Computed values

With rev-vdW-DF2, we obtain for monoclinic Ge3Mg2O6Zn (space group Pm, monoclinic) a volume of 13.4 Å³/atom.
Calculations on hexagonal B4CrW (space group P6/mmm, hexagonal) with r²SCAN (remark: doubtful) yield a volume of 8.3 Å³/atom.
With GGA-PBEsol, we obtain for tetragonal As2Ba2Cd2O (space group I4/mmm, tetragonal) a volume of 25.1 Å³/atom.
With GGA-PBEsol, we obtain for tetragonal Ba2FO3Tl (space group P4/nmm, tetragonal) a volume of 18.1 Å³/atom.
Calculations on Hf2Nb3N4 (space group P-3m1) with r2SCAN-L yield a volume of 12.2 Å³/atom.
With SevenNet-l3i5 (machine-learned potential), we obtain for monoclinic CaCu4O6Sr (space group P21/m, monoclinic) a volume of 13.9 Å³/atom.
Calculations on tetragonal RuTi8 (space group I4/mmm, tetragonal) (at 12 GPa) with GGA-PBEsol yield a volume of 14.6 Å³/atom.
Calculations on orthorhombic SeTeZr (space group I212121, orthorhombic) with MACE-MPA-0 (machine-learned potential) yield a volume of 42.5 Å³/atom.